Computed values

When a missing magnesium atom (v<sub>Mg</sub>) in orthorhombic Li<sub>2</sub>Mg<sub>2</sub>(SO<sub>4</sub>)<sub>3</sub> (space group #60) (at the allowed chemical potentials that minimize its formation energy) is calculated with r2SCAN with HSE06 band edges, the formation energy for E<sub>F</sub> in the middle of the band gap is -0.32 eV.
We ran HSE06 on a lanthanum atom occupying a barium lattice site (La<sub>Ba</sub>) in orthorhombic Ba<sub>2</sub>SrO<sub>3</sub> (space group #71) (remark: further charges may be stable) and found that its (+/0) thermodynamic transition level above the valence band edge is 3.54 eV and its (+/0) thermodynamic transition level below the conduction band edge is 0.00 eV.
We ran r2SCAN+rVV10 with HSE06 band edges on antisite samarium on the sodium sublattice (Sm<sub>Na</sub>) in rhombohedral NaSmSe<sub>2</sub> (space group #166) (remark: further charges may be stable; 4f levels left out) and found that its (2+/+) thermodynamic transition level above the valence band edge is 2.40 eV, its (2+/+) thermodynamic transition level below the conduction band edge is 0.14 eV, its (+/0) thermodynamic transition level above the valence band edge is 2.50 eV and its (+/0) thermodynamic transition level below the conduction band edge is 0.04 eV.
When interstitial selenium (Se<sub>i</sub>) in chalcopyrite AGSe (space group #122) is calculated with DD-RSH-CAM, the (+/0) thermodynamic transition level above the valence band edge is 0.44 eV and the (+/0) thermodynamic transition level below the conduction band edge is 1.45 eV.
We ran r2SCAN+rVV10 on monoclinic PtRhTe<sub>4</sub> (space group #10) and found that its layer exfoliation energy is 41.6 meV Å⁻², its energy per atom required to isolate a layer from the bulk is 192 meV/atom, its density of states D(E<sub>F</sub>) of the free-standing layer is 0.39 per eV per atom, its monolayer work function is 5.14 eV and its vertical distance between the top and bottom atoms of a layer is 2.96 Å.
We ran r2SCAN+rVV10 on monoclinic NiPd<sub>3</sub>Te<sub>8</sub> (space group #12) and found that its layer exfoliation energy is 38.5 meV Å⁻², its energy per atom required to isolate a layer from the bulk is 178 meV/atom and its IE (monolayer) is 4.61 eV.
When a neutral missing strontium atom (v<sub>Sr</sub>) in monoclinic Sr<sub>11</sub>Mg<sub>2</sub>Si<sub>10</sub> (space group #12) (under Sr-rich growth conditions, 2a site at x = 0, y = 0, z = 0) is calculated with r2SCAN, the unrelaxed E<sub>form</sub> is 2.02 eV and the change in net magnetisation is 0.0 μ_B.
We ran r2SCAN+U on monoclinic BaMnFeF<sub>7</sub>(010) (space group #14) (F-terminated, with F and Mn beneath) and found that its E<sub>surf</sub> is 0.64 J m⁻².
When tetragonal ScIr<sub>2</sub>Ga(001) (space group #123) (terminated by a half-occupied layer of ScGa, with 2 Ir beneath) is calculated with r2SCAN, the azimuthally averaged tensile surface stress is 3.6 N/m.
We ran r2SCAN on cubic WFe<sub>4</sub>Pt(100) (space group #216) (terminated by a half-occupied layer of Fe, with W beneath and, on the other side, terminated by a half-occupied layer of Fe, with Pt beneath) and found that its averaged surface energy E<sub>surf</sub> is 2.51 J m⁻² and its half the trace of the mean surface stress tensor (tensile positive) is 2.8 N/m.
We ran HSE06 on a niobium atom occupying a hafnium lattice site (Nb<sub>Hf</sub>) in tetragonal BaHfN<sub>2</sub> (space group #129) and found that its (+/0) thermodynamic transition level above the valence band edge is 2.08 eV and its (+/0) thermodynamic transition level below the conduction band edge is 0.21 eV.
When interstitial Li in cubic Sc2O3 (space group Ia-3) (in the growth that favours it most) is calculated with r2SCAN with HSE06 band edges (remark: further charges may be stable), the formation energy for E<sub>F</sub> in the middle of the band gap is -0.55 eV.
We ran r2SCAN on tetragonal RhAu<sub>2</sub>Zn<sub>3</sub>(001) (space group #123) (Au-terminated, with Zn and Au beneath) and found that its work function φ is 4.77 eV.
We ran r2SCAN on the (10-10) facet of β-ThNa<sub>2</sub>F<sub>6</sub> (F termination above Na, from the bulk band edges) and found that its ionization energy is 8.32 eV.
When Al on Sn's site in Cd2Sn2SbP3 (space group C2) (in the growth that favours it most) is calculated with r2SCAN+rVV10 with HSE06 band edges, the formation energy for E<sub>F</sub> in the middle of the band gap is 0.60 eV.
When orthorhombic Rh<sub>2</sub>B(001) (space group #62) (Rh-terminated, with RhB beneath) is calculated with r2SCAN, the work function φ is 4.79 eV.
We ran RPA+ on r2SCAN's orbitals on interstitial phosphorus diffusion in monoclinic hafnia (5+ charge state) (remark: this method missed its lab check) and found that its ΔE<sub>m</sub> for migration in the (1 0 0) plane is 2.48 eV.
We ran r2SCAN+rVV10 with HSE06 band edges on Se vacancy in 1T-ZrSe2 (space group P-3m1) (in the growth that favours it most) (remark: further charges may be stable) and found that its formation energy for E<sub>F</sub> in the middle of the band gap is 1.43 eV.
When the (10-1) surface of CoB2S4O16 (space group P21/c) (ending in O (out of 3 O) over O, S, half a plane of O, O, S, BO, 2 O (out of 3 O) and Co, from the bulk band edges) is calculated with r2SCAN+U, the conduction band minimum below the vacuum level is 5.74 eV.
When a nitrogen atom occupying a tin lattice site (N<sub>Sn</sub>) in tetragonal Ga<sub>4</sub>SnSb<sub>2</sub>Se (space group #121) is calculated with DD-RSH-CAM, the (+/0) thermodynamic transition level above the valence band edge is 0.56 eV, the (+/0) thermodynamic transition level below the conduction band edge is 0.18 eV, the (0/-) thermodynamic transition level above the valence band edge is 0.74 eV and the (0/-) thermodynamic transition level below the conduction band edge is 0.00 eV.
We ran DD-RSH-CAM on Pb on Bi's site in tetragonal zircon BiVO4 (space group I41/amd) and found that its (+/-) thermodynamic transition level above the valence band edge is 1.37 eV and its (+/-) thermodynamic transition level below the conduction band edge is 3.31 eV.
We ran HSE06 on tetragonal HgBeSe<sub>2</sub>(101) (space group #122) (terminated by a half-occupied layer of Se, with Hg beneath, from the bulk band edges) and found that its ionization energy is 6.40 eV.
We ran HSE06 on Y on Sr's site in orthorhombic Sr2Si (space group Pnma) (site 4c at 0.15 0.25 0.58) (remark: further charges may be stable) and found that its (+/0) thermodynamic transition level above the valence band edge is 0.82 eV and its (+/0) thermodynamic transition level below the conduction band edge is 0.00 eV.
We ran r2SCAN+rVV10 with HSE06 band edges on a fluorine atom occupying a selenium lattice site (F<sub>Se</sub>) in monoclinic Mg<sub>4</sub>SnSe<sub>6</sub> (space group #9) (site 4a: 0.12 0.27 0.29) and found that its no-phonon line energy for electron trapping by the defect in charge state 0 is 1.47 eV, its reorganisation energy λ for electron capture by a centre of charge 0 is 1.02 eV, its ⟨ħω⟩ (e⁻ capture, initial q = 0) is 23 meV, its lower bound on the Huang–Rhys factor S for electron capture in charge state 0 is 44.7 and its classical barrier for nonradiative electron capture in the 0 charge state is 0.05 eV.